Crystal; Space group; Case; Functional; Remark; ²⁹Si isotropic hyperfine coupling constant [MHz]; Anisotropic ²⁹Si hyperfine constant b (A∥ = a + 2b) [MHz]
3C-silicon carbide; F-43m; missing Si atom paired with H at an interstitial site (V_Si–H_i), 3C polytype, charge -1, spin 1, about C3v symmetry, nucleus: Si with 4 C at 1.88 to 1.89 Å, 4.65 Å from the atom with the most spin, mean of 6 alike; DD-PBE0 on HSE06 geometries; the isotropic part lacks core polarization; -1.53; -0.45
diamond cubic silicon; Fd-3m; substitutional Al impurity paired with a substitutional In impurity (Al_Si–In_Si), charge -1, spin 1/2, about C3v symmetry, nucleus: Si with 4 Si at 2.35 to 2.36 Å, 3.68 Å from the atom with the most spin, mean of 3 alike; HSE06 hybrid DFT; the isotropic part lacks core polarization; -20.2; -3.46
beta-silicon nitride; P6_3/m; Si-site B (B_Si), charge 0, spin 1/2, about Cs symmetry, nucleus: Si with 4 N at 1.73 to 1.76 Å, 3.25 Å from the atom with the most spin, mean of 2 alike; PBEsol on HSE06 geometries; the isotropic part lacks core polarization; 4.57; -0.39